Calculated properties

With ωB97X-D3(BJ), we obtain for gaseous V(O)H2 (name: dihydridooxovanadium) a ZPE correction of 0.400 eV. With rev-vdW-DF2, we obtain for CH2OH on the (110) surface of molybdenum precovered with 2.7 CH2CHCH2 species per nm² (surface cell area 1.12 nm²) (remark: this method missed its lab check on clean surfaces) a formation energy relative to CH4(g), H2O(g) and H2(g) of 0.86 eV and an adsorption energy relative to that on the clean surface (positive = destabilized) of 0.38 eV. With r2SCAN ΔSCF on r2SCAN+rVV10 geometries, we obtain for a C atom (bonded to O and W; C-O 1.14 Å, C-W 2.06 Å; one of 3 alike) of intact adsorbed W(CO)6 on bare Si(100), with buckled dimers (p(2×2)) (coverage 0.85 per nm²) (remark: its lab check passed, but had no case like this; at best metastable, as a reacted form is lower; less sure, as electrons probably drifted into a level that the hole pulls down) a BE(C 1s) relative to E_vac of the surface prior to adsorption (single-line experimental calibration) of 292.13 eV. Calculations on Si2Cl6(ads) → 2 SiCl3(ads) on PtSi(011) (Si termination, cell axes b < a < c) with optB88-vdW//rev-vdW-DF2 (remark: the same calculation in rev-vdW-DF2 missed its lab check; DFT didn't follow the whole path) yield a reaction barrier measured from the adsorbed reactant of 0.51 eV and a transition-state energy referenced to the vapor-phase reactant of -0.16 eV.